First-principles data

isolated Fe adatom on Au(100) / transition-state theory on PBEsol with r2SCAN+rVV10's prefactor (remark: the same calculation in r2SCAN+rVV10 missed its lab check on barriers; the prefactor is assumed, and may be tenfold off) / exchange frequency per pathway with a surface atom at 25 °C 7.4e+07 s⁻¹ / exchange frequency per pathway with a surface atom at 100 °C 7.1e+08 s⁻¹ / exchange frequency per pathway with a surface atom at 250 °C 9.4e+09 s⁻¹ / exchange frequency per pathway with a surface atom at 400 °C 4e+10 s⁻¹
isolated gold adatom on the (110) surface of copper subjected to 3% tensile biaxial strain / transition-state theory on r2SCAN+rVV10 (remark: not checked against measurements; the prefactor is assumed, and may be tenfold off) / exchange frequency per pathway with a surface atom at 25 °C 170000 s⁻¹ / exchange frequency per pathway with a surface atom at 100 °C 4.1e+06 s⁻¹ / exchange frequency per pathway with a surface atom at 250 °C 1.6e+08 s⁻¹ / exchange frequency per pathway with a surface atom at 400 °C 1.2e+09 s⁻¹
lone W adatom on the Mn-alloyed Al(111) surface, with Mn in 25% of top-layer sites / transition-state theory on PBEsol (remark: not checked against measurements; the adatom is metastable, as it's lower once it enters or rearranges the surface; the adatom is partly embedded, or the surface buckles under it; the added element's arrangement is assumed; the prefactor is assumed, and may be tenfold off) / exchange frequency per pathway with a surface atom at 25 °C 1.9e+09 s⁻¹ / exchange frequency per pathway with a surface atom at 100 °C 1.2e+10 s⁻¹ / exchange frequency per pathway with a surface atom at 250 °C 1.1e+11 s⁻¹ / exchange frequency per pathway with a surface atom at 400 °C 3.9e+11 s⁻¹